Computed values

| Formula | Space group | Case | Functional | Result |
|---|---|---|---|---|
| Sc10Sn4N3 | I4/mmm | - | r2SCAN meta-GGA | resistivity times mean free path along worst axis 53.1 ×10⁻¹⁶ Ω m² |
| monoclinic Mg12In5Bi2 | C2/m, #12 | - | r2SCAN meta-GGA | states at the Fermi level per eV per atom of its element (In 5s) 0.088; states at the Fermi level per eV per atom of its element (In 5p) 0.62; states at the Fermi level per eV per atom of its element (Bi 6s) 0.015; states at the Fermi level per eV per atom of its element (Bi 6p) 0.58 |
| Mg3AuAl3Si2 | P-62m | - | r2SCAN meta-GGA | mean Bader basin volume (Mg) 6.2 Å³; mean Bader basin volume (Au) 38.6 Å³; mean Bader basin volume (Al) 9.2 Å³; mean Bader basin volume (Si) 36.3 Å³ |
| monoclinic CsCeP4O12 | P2_1, #4 | - | r²SCAN+U | electrons per atom (filled shells, P 3p) 1.0; band centre from the valence band top (filled shells, P 3p) -7.62 eV; electrons per atom (filled shells, O 2p) 4.8; band centre from the valence band top (filled shells, O 2p) -5.37 eV |
| BaSrSnO4 | Cmcm | - | r2SCAN meta-GGA | mean Bader basin volume (Ba) 23.1 Å³; mean Bader basin volume (Sr) 17.8 Å³; mean Bader basin volume (Sn) 9.5 Å³; mean Bader basin volume (O) 14.8 Å³ |
| orthorhombic CaBi2SnO8 | Cmmm, #65 | - | r2SCAN meta-GGA | bulk modulus 145 GPa |
| rhombohedral LiGdS2 | R-3m, #166 | Gd-155 Mossbauer data | r2SCAN meta-GGA | isomer shift against a source in SmPd3 (Gd) 0.49 mm/s; quadrupole coupling (Gd) 1.20 mm/s; field gradient Vzz (Gd) 2.73 ×10²¹ V/m²; field gradient's asymmetry (Gd) 0.02 |
| monoclinic Hf2AlSn | P2_1/m, #11 | - | r2SCAN meta-GGA | elastic constant (C46) 29.0 GPa |
| cubic BaCu3Se3 | Pm-3n, #223 | - | r2SCAN meta-GGA | mean Bader basin volume (Ba) 29.1 Å³; mean Bader basin volume (Cu) 14.8 Å³; mean Bader basin volume (Se) 27.4 Å³ |
| tetragonal Ti4Co4Ge7 | I4/mmm, #139 | - | r2SCAN meta-GGA | bulk modulus 172 GPa |
| cubic Nb4Ga2C | Fd-3m, #227 | - | r2SCAN meta-GGA | volume 15.2 Å³ per atom |
| tetragonal Ta4SeS | P4mm, #99 | - | r²SCAN+rVV10 | width of hyperbolic range 0.00 eV; mean interband ε2 from 800 to 2500 nm 45 |
| cubic YScIrCu | F-43m, #216 | - | r2SCAN meta-GGA | formation energy -0.63 eV per atom |
| LaZnZr2N4 | Cmcm | - | r2SCAN meta-GGA | absorption of a small sphere in water (400 to 700 nm) 5.2 μm²/μm³; absorption of a small sphere in water (700 to 1350 nm) 12 μm²/μm³ |
| monoclinic Li4SnIrO6 | C2, #5 | - | HSE06 hybrid DFT | computed band gap 1.71 eV |
| tetragonal BaNiPtIn2 | P4/nmm, #129 | - | r2SCAN meta-GGA | mean Bader charge (Ba) 1.28 e; mean Bader charge (Ni) -0.50 e; mean Bader charge (Pt) -1.35 e; mean Bader charge (In) 0.28 e |
| MgZr2Zn6 | P6/mmm | - | r2SCAN meta-GGA | shear modulus 61.6 GPa; Young's modulus 152 GPa; Poisson ratio 0.24; density 6.54 g/cm³; hydrostatic bulk modulus 95.5 GPa; universal anisotropy index 0.18 |
| La21Mn8Si7C12 | Fm-3m | - | r²SCAN + SOC | spin magnetisation 0.13 T |
| hexagonal Mg3CoPd2In3 | P-62m, #189 | - | r2SCAN meta-GGA | mean Bader charge (Mg) 1.57 e; mean Bader charge (Co) -0.74 e; mean Bader charge (Pd) -1.58 e; mean Bader charge (In) -0.27 e |
| Ba9Ca3La4Fe8O30 | P1 | - | r²SCAN+U | electron effective mass 18.00 electron masses |
| triclinic C10H15CaNO9P2 | P-1, #2 | - | r²SCAN+rVV10 shifted to the HSE06 gap | refractive index at long wavelengths 1.66; electronic permittivity 2.75; refractive index at 589 nm 1.69; birefringence at long wavelengths 0.189; birefringence at 589 nm 0.217; Abbe number 33 |
| triclinic C22H24Cd2N10O12S2 | P-1, #2 | - | r²SCAN+rVV10 | elastic constant (C11) 26.5 GPa; elastic constant (C12) 14.8 GPa; elastic constant (C13) 10.9 GPa; elastic constant (C22) 27.1 GPa; elastic constant (C23) 10.8 GPa; elastic constant (C33) 14.5 GPa |
| monoclinic MnPd8As2 | Cm, #8 | - | r2SCAN meta-GGA | states at the Fermi level 0.39 per eV per atom |
| monoclinic CuSbTe | C2/m, #12 | - | r²SCAN+rVV10 | shear modulus 13.0 GPa; Young's modulus 33.5 GPa; Poisson ratio 0.29; density 6.21 g/cm³; hydrostatic bulk modulus 22.6 GPa; universal anisotropy index 2.0 |
| BaPd5In2 | Immm | - | r2SCAN meta-GGA | interband ε2 (0.5 eV) 56; interband ε2 (0.75 eV) 34; interband ε2 (1 eV) 23; interband ε2 (1.25 eV) 24; interband ε2 (1.5 eV) 24; interband ε2 (2 eV) 22 |
| orthorhombic RhIr3 | Cmmm, #65 | - | r2SCAN meta-GGA | reflectance (450 nm) 77 %; reflectance (550 nm) 76 %; reflectance (633 nm) 76 %; reflectance (650 nm) 76 % |
| monoclinic K2Mg3F8 | C2/m, #12 | - | r2SCAN meta-GGA | distance to the next valence band 0.00 eV |
| Y2Mg2Fe | I4/mmm | - | r2SCAN meta-GGA | states at the Fermi level 0.69 per eV per atom |
| LaMg3Ge2 | C2/m | - | r2SCAN meta-GGA | colour CIELAB (L*) 77; colour CIELAB (a*) 1; colour CIELAB (b*) -4; colour CIELAB (C*) 4 |
| trigonal Cs3Na(CO3)2 | P-3m1, #164 | - | r2SCAN meta-GGA | formation energy -1.84 eV per atom |
| tetragonal CaCd4F10 | I4/mmm, #139 | - | r2SCAN meta-GGA | electrons per atom (filled shells, Cd 4d) 10; band centre from the valence band top (filled shells, Cd 4d) -4.61 eV; electrons per atom (filled shells, F 2p) 5.8; band centre from the valence band top (filled shells, F 2p) -1.59 eV |
| Ba2RhRuO6 | C2/m | - | HSE06 hybrid DFT | computed band gap 1.46 eV |